Simulation summary

RPBE ΔSCF on r²SCAN+rVV10 geometries run on Mo(110), with half a layer of O in threefold hollows (2×1), W atom (in Cl4W; bonded to 4 Cl, and to 2 O of the surface) of reacted WCl5 (split into Cl4W (on Mo and O) and Cl (on Mo)), coverage 0.89 per nm² (remark: not checked against measurements; other products may be lower; about the mean of a spin-split line; less sure for a transition metal in a compound) finished: XPS chemical shift of W 4f7/2 vs. W bonded to 6 F in WF6(g) (adsorbate-free surface work function added) = -7.52 eV
rev-vdW-DF2 run on bilayer of H-WSeTe (Te-W-Se from the bottom) on H-WSeTe (Se-W-Te from the bottom) midway between AbA BaB and AbA CbC stacking, stacking notation starts at the bottom, capitals mark anions (remark: not checked against measurements; sensitive to the choice of valence shells) finished: stacking energy relative to AbA BaB = 43.59 meV per unit cell, interlayer distance between facing atomic planes = 3.711 Å
ωB97M-V/SMD//B3LYP-D4 with 12 explicit outer waters run on reaction [Sn(C2H3O2)(OH)3(H2O)2](aq) ⇌ [Sn(C2H3O2)(OH)4(H2O)]⁻(aq) + H⁺(aq), ligand, in any protonation state: acetate (remark: this method missed its lab check; the method's mean absolute error on like measurements is 1.6 log units) finished: negative base-10 logarithm of the acid dissociation constant at 25 °C = 4.7, standard Gibbs free energy of reaction at 25 °C = 26.6 kJ/mol
PBEsol on HSE06 geometries run on monoclinic HfO2, Hf-site In adjacent to Hf-site In, charge -1, spin 1/2, about C1 symmetry, nucleus: Hf with 7 O at 2.04 to 2.27 Å, 4.78 Å from the atom with the most spin (remark: this charge is never the stable one; the isotropic part lacks core polarization) finished: ¹⁷⁷Hf isotropic hyperfine parameter a_iso = 0.79 MHz, ¹⁷⁷Hf dipolar HFC A_dip (A∥ = A_iso + 2A_dip) = 0.90 MHz
r²SCAN ΔSCF on r²SCAN+rVV10 geometries run on α-cristobalite SiO2(101) surface with 4.9 single silanol groups per nm², O atom (in C4H12NO3Si; bonded to O and Si) of the adsorbed product of the step O-SiH2(NHtBu)* + O3 → O-SiH(NHtBu)(OOOH)* (earlier: SiH2(NHtBu)2 binds at O-H and loses NHtBu as tBuNH2), surface coverage 0.61 nm⁻² (remark: its lab check passed, but had no case like this; the product may have lower forms) finished: O 1s initial-state shift vs. the substrate line = 1.25 eV
LDA run on polar orthorhombic Hf0.5Zr0.5O2 (space group Pca2_1) with 3.12% of the cations replaced by Sc and 1.56% of the anions replaced by H, zero external stress, one Zr16Hf15ScO63H SQS supercell, one domain, index 1 for the long axis and 3 for the polar axis, pointing along P relative to fluorite (remark: not checked against measurements) finished: elastic modulus C44 = 89 GPa, elastic modulus C55 = 96 GPa, elastic modulus C66 = 133 GPa
GGA-PBEsol run on bare Rh(111), band of the C-H stretch of CH bonded to two C and Rh (the lower in wavenumber of 2 such; one mode per cell) at the reacting site before the step C5H5* + H* → CpH (earlier: CpH dissociates at a bond to H), 1.0 nm² cell finished: average length of the stretching bonds = 1.098 Å
binary-encounter-Bethe (BEB) theory on G0W0 levels//ωB97X-D3(BJ) run on gaseous AlH(NCO), name: hydrido(isocyanato)aluminium (remark: not checked against measurements) finished: 10 eV total electron ionisation (EI) cross-section = 0.221 Å², 12 eV total electron ionisation (EI) cross-section = 0.568 Å², 15 eV total electron ionisation (EI) cross-section = 1.54 Å², 20 eV total electron ionisation (EI) cross-section = 3.34 Å², 30 eV total electron ionisation (EI) cross-section = 5.85 Å², 50 eV total electron ionisation (EI) cross-section = 7.82 Å²
r²SCAN run on amorphous indium zinc oxide with an atomic In:Zn ratio of 1:1, O atom (bonded to 3 In and 1 Zn; 3.41 Å from the defect) at an O vacancy with one H 2.2 Å away (charge -1; as H on metal; the missing O was bonded to 2 In and 1 Zn; the metals nearest to the vacant site are In at 1.6 Å, In at 1.8 Å, Zn at 2.3 Å, In at 3.2 Å and In at 3.3 Å) (remark: such values missed their lab check; a learned potential made the glass; the structure isn't a minimum in HSE06; it may ionize in a larger cell; metals trap two of the electrons, and in HSE06 such forms are almost never as stable as charge +1; the sign means little, as η is near 1) finished: ¹⁷O QCC (C_Q) = -1.17 MHz, quadrupolar asymmetry parameter η_Q = 0.96
HSE06 run on 4H-SiC in P63mc, interstitial Pt, 4H polytype, q = +1, S = 1/2, ~C1 finished: sum of C atomic spin populations = 0.72 electrons, sum of Pt atomic spin populations = 0.15 electrons, sum of Si atomic spin populations = 0.12 electrons
ωB97M-V/SMD//B3LYP-D4 run on the aqueous cleavage of the Si-F bond of SiH3-F by water (helped by HF), 3 further explicit waters, etchant at 1 mol/L, associative path (remark: this method missed its lab check) finished: ΔG(separated reactants → product complex) at 25 °C = 42.8 kJ/mol
r²SCAN run on Ge, substitutional P atom adjacent to a substitutional Bi atom, total magnetic moment 0 μB for q = +2 and 1 μB for q = +1 (remark: one charge is never the lowest (negative U); the pair isn't bound at some charges) finished: mass-weighted structural difference ΔQ = (Σ m_i ΔR_i²)^½ between charge states +2 and +1 = 2.74 amu^½ Å, max. atomic displacement, +2/+1 = 0.22 Å
HSE06 run on h-BN, N-on-B antisite adjacent to B-site Mg, at the measured lattice, charge +2, spin 1/2, about C1 symmetry, nucleus: B with 3 N at 1.43 to 1.44 Å, 1.43 Å from the atom with the most spin (remark: in a test radical the isotropic part was over 25% off the all-electron value) finished: ¹¹B isotropic HFCC = -19.5 MHz, b(¹¹B) (A∥ = a + 2b) = 3.99 MHz
RPBE//rev-vdW-DF2 run on the reaction AlI* + H* → Al* + HI* on Al-terminated Ni2Al3(10-11) (remark: this method puts whole depositions too far uphill) finished: surface reaction energy ΔE, each adsorbate in its own cell = 1.97 eV
HSE06 run on ordered AlSb0.125As0.875 in F-43m, interstitial Ag, ordered alloy, elemental reference states for all atomic chemical potentials (remark: a lower state may be missing; not checked against measurements) finished: ΔH_f (E_F = E_VBM + E_g/2) = 1.61 eV, favoured charge state with the Fermi energy at the middle of the band gap = 1 e, ΔE_f(q = +1) with the Fermi energy at the VBM = 0.78 eV
ωB97X-D3(BJ) run on TS of the protolysis Ni(CH2CHCH2)2(g) + PH3(g) → Ni(CH2CHCH2)(PH2)(g) + CH3CHCH2(g), on the singlet potential energy surface finished: absolute frequency of the imaginary mode = 1082 cm^-1, additional inter-reactant Ni–H bond distance = 1.56 Å, Mayer bond order for the additional inter-reactant Ni-H bond = 0.32, Hirshfeld charge of the first reactant fragment = 0.09 e
r²SCAN run on excess Ir atom in non-crystalline CaMgSi2O6, charge q = 0, average of all cells (remark: not checked against measurements; a learned potential made the glass) finished: migration barrier over 10 Å from the lowest-energy site = 2.60 eV
HISS run on F_O defect in a-In-Ga-O (In/Ga = 3/1), on a fourfold-coordinated O site with Ga (1.89, 1.98 Å) and In (2.15, 2.45 Å) neighbors in the defect-free host (remark: a learned potential made the glass; not checked against measurements; one site in one model; includes a lasting rearrangement of the glass) finished: Fermi level, counted upwards from the conduction band minimum, at which the ion takes two electrons and parts into a neutral O vacancy and a distant ion (charge +1) = 0.66 eV
LAK with a full core hole on r²SCAN geometries run on amorphous In-Ga-Zn oxide (In:Ga:Zn = 2:1:2), O atom (neighbours Ga at 1.98 Å (which has 5 O), Zn at 2.00 Å (4 O), In at 2.10 Å (5 O), Zn at 2.13 Å (5 O)), defect-free, quenched sample 6, 1 eV broadening, energy scale calibrated to ZnO's measured peak (remark: not checked against measurements; a learned potential made the glass) finished: σ_peak (O K-edge absorption, 1st of 3 peaks) = 1.07 Mb, oxygen K-edge photoabsorption cross section at peak 2 of 3 = 0.62 Mb, O K-edge XAS peak height (absolute cross section, 3rd of 3 peaks) = 0.38 Mb
optB88-vdW//rev-vdW-DF2 run on AlH(CH3)Cl(ads) → AlHCl(ads) + CH3(ads) on η2-phase CuAl(001), Al/Cu-terminated, Miller indices referred to axes b < c < a (remark: the same calculation in rev-vdW-DF2 missed its lab check) finished: transition-state energy relative to the adsorbed reactant = 0.69 eV, transition-state energy relative to the gas-phase reactant = -1.41 eV
HSE06 on r²SCAN geometries run on amorphous form of InGaZnO4, H atom (neighbours Zn at 1.62 Å (which has 3 O), In at 1.90 Å (5 O); nearest O at 2.70 and 2.80 Å) at interstitial H (charge -1; as H on metal; nearest metals Zn at 1.6 Å, In at 1.9 Å, Zn at 2.5 Å, Ga at 3.5 Å and Ga at 3.5 Å) (remark: such values missed their lab check, which had only other elements; a learned potential made the glass; usually not the lowest form at this charge) finished: ²H quadrupole coupling constant C_Q = 0.084 MHz, quadrupolar asymmetry parameter η_Q = 0.16
TASK run on V_Ga close to the coherent Al0.25Ga0.75N/GaN(0001) heterointerface, Al0.25Ga0.75N strained to GaN, GaN side of interface 2, the N-face (000-1) of GaN facing Al0.25Ga0.75N, 4.2 Å in, 4 N neighbours (remark: one site in one model; one charge is only metastable; the defect moves or rebonds away from this site; includes a wider rearrangement of the stack; the same calculation in HSE06 missed its lab check) finished: E_t − E_v (+4/+3), GaN = -0.61 eV
optB86b-vdW on r²SCAN geometries run on TiSi2 in Cmcm, Al diffusion by exchange with a vacancy, replacing silicon, paired with a silicon vacancy, with a < c < b (remark: the same calculation in r2SCAN missed its lab check) finished: activation energy of diffusion at a fixed vacancy concentration = 0.68 eV
r²SCAN+rVV10//rev-vdW-DF2 run on reaction Cu(iPr-amd)* → Cu(CH3CH(CH3)NC(CH3)NC(CH3)CH3)* + H* on Al/Cu-terminated θ-CuAl2(101), iPr-amd: N,N'-diisopropylacetamidinate (remark: this method puts whole depositions too far uphill) finished: surface reaction energy ΔE, each adsorbate in its own cell = 0.61 eV